DFT results

PBEsol gives a neutral Bi vacancy (next to 2 Se and 4 Te) in a sheet of Bi4Sb2SeTe8 (30-atom cell) a calculated gap between filled and empty levels of 0.000 eV.
r2SCAN predicts that C$_2$HfSe$_2$Ti$_3$ (P3m1) has a calculated gap between filled and empty levels of 0.000 eV.
BLYP predicts that AsIn$_2$P (P3m1) has a calculated gap between filled and empty levels of 0.000 eV.
HSE06 gives neutral Zn on the Sb site (ZnSb) (8-fold site) in Sb$_2$SrZn (I4/mmm) (40 atoms per supercell) a calculated gap between filled and empty levels of 0.000 eV.